We ran transition-state theory on RPBE//r2SCAN+rVV10 on the reaction SiH2I2(g) → SiH2I* + I* (dissociative adsorption) at two neighbouring rebonded atoms at a step's foot (bare Si and bare Si) on otherwise H-covered Si(001)-2×1 with rebonded SB steps (4.73 nm² cell) (remark: r2SCAN+rVV10 missed its lab check on barriers) and found that its log10 of the rate of crossing the barrier in s⁻¹ (from the gas at 1 Torr, per free site, 400 °C) is -1.2, its log10 of the rate of crossing the barrier in s⁻¹ (from the gas at 1 Torr, per free site, 600 °C) is -0.7, its log10 of the rate of crossing the barrier in s⁻¹ (from the gas at 1 Torr, per free site, 800 °C) is -0.4 and its log10 of the rate of crossing the barrier in s⁻¹ (from the gas at 1 Torr, per free site, 1000 °C) is -0.1.
When the reaction O-H* + Si2H6 → O-SiH3* + SiH4 (first ligand exchange) on a-SiO2 surface, OH coverage 4.1 nm⁻² (surface cell area 1.45 nm²) is calculated with transition-state theory on r2SCAN+rVV10 (remark: this method missed its lab check on barriers; one patch of a glass that a learned potential made), the log10 of the rate of crossing the barrier in s⁻¹ (from the gas at 1 Torr, per free site, 100 °C) is -16.6, the log10 of the rate of crossing the barrier in s⁻¹ (from the gas at 1 Torr, per free site, 200 °C) is -12.8, the log10 of the rate of crossing the barrier in s⁻¹ (from the gas at 1 Torr, per free site, 300 °C) is -10.3, the log10 of the rate of crossing the barrier in s⁻¹ (from the gas at 1 Torr, per free site, 400 °C) is -8.6, the log10 of the rate constant of crossing the barrier in s⁻¹ (from the adsorbed state, 100 °C) is -12.3 and the log10 of the rate constant of crossing the barrier in s⁻¹ (from the adsorbed state, 200 °C) is -7.3.